First-principles data

| Formula | Case | Method | Remark | Ground-state QTAIM charge of C [e] | Bader charge of C with the core hole (hole charge included) [e] | Adsorbate Bader electron gain in the core-hole state (overstates charge transfer) |
|---|---|---|---|---|---|---|
| SiO2(101) (α-cristobalite, 4.9 Cl nm⁻²) | C atom (in CH3; bonded to 3 H, and to Si of the surface) of reacted GaMe3 (split into C2H6ClGa (with Cl from the slab, with no bond to the surface) and CH3 (on Si)), surface coverage 0.61 nm⁻² | r2SCAN on r2SCAN+rVV10 geometries | other products may be lower | -0.76 | -1.47 | 0.21 |
| hydroxylated m-HfO2(001) slab with 7.6 bridge-bonded OH per nm² of surface | C atom (bonded to 3 F and C; C-F 1.32 to 1.38 Å, C-C 1.56 Å) of intact adsorbed hexafluoroacetylacetone (enol), surface coverage 0.95 nm⁻² | r2SCAN on r2SCAN+rVV10 geometries | at best metastable, as a reacted form is lower | 1.84 | 0.92 | 0.20 |